Simulation summary

Calculations on neutral N in an interstitial position in Al8 Ca1 Sr3 [P3m1] (36 atoms per supercell, pure elements as reference) with LDA (remark: doubtful: it includes the strain energy of another functional's geometry) yield a formation energy of -1.42 eV.
With optB88-vdW, we obtain for a neutral Ge vacancy (next to 2 S, 3 Se and 1 Te) in Ge3SSeTe [P1] (36-atom cell, from the pure elements) (remark: doubtful: it includes the strain energy of another functional's geometry) a formation energy of 1.21 eV.
With r²SCAN, we obtain for neutral antisite vanadium on the Cr sublattice (site 1 of 2) in Cr2 Mo1 O6 V1 [R3] (40 atoms per supercell, pure elements as reference) (remark: doubtful: it includes the strain energy of another functional's geometry) a formation energy of -0.45 eV.
With r²SCAN, we obtain for a neutral N vacancy (site 2 of 4) in N7 Sc4 Y3 [Immm] (28 atoms per supercell, pure elements as reference) a formation energy of 3.80 eV.
With GAM, we obtain for a neutral Cd vacancy (site 2 of 5) in Cd5 Pb1 S2 Se4 [Cm] (36 atoms per supercell, pure elements as reference) (remark: doubtful: it includes the strain energy of another functional's geometry) a formation energy of 1.15 eV.
With PET-OMAD-S (machine-learned potential), we obtain for a neutral Sb vacancy in Ni9 Sb2 Si1 [P4/mmm] (48 atoms per supercell, pure elements as reference) a formation energy of 2.11 eV.
With PBEsol, we obtain for a neutral Zn vacancy in Al2 Y3 Zn1 [P4/mmm] (24 atoms per supercell, pure elements as reference) a formation energy of 1.37 eV.
With MACE-MPA-0 (machine-learned potential), we obtain for a neutral Y vacancy (next to 2 Al and 2 Se) in Al1 Se2 Y4 [P2$_{1}$/m] (28 atoms per supercell, pure elements as reference) a formation energy of 2.18 eV.
With r²SCAN, we obtain for a neutral In vacancy (site 4 of 6) in PdNi3In6 [P3m1] (30-atom cell, from the pure elements) (remark: doubtful) a formation energy of 1.49 eV.
Calculations on a neutral Ag self-interstitial in Ag1 Bi1 O1 Se1 [P4/nmm] (32 atoms per supercell, pure elements as reference) with vdW-DF3-opt2 (remark: doubtful: it includes the strain energy of another functional's geometry) yield a formation energy of 1.74 eV.
Calculations on a neutral S vacancy (3-fold site) in a sheet of S1 Sb2 Te2 (40 atoms per supercell, pure elements as reference) with PBEsol yield a formation energy of 1.22 eV.
Calculations on a neutral Bi vacancy (site 2 of 2) in Bi2 Se3 [P-1] (supercell size: 30 atoms, chemical potential limit: Bi-rich) with r²SCAN yield a formation energy of 3.99 eV.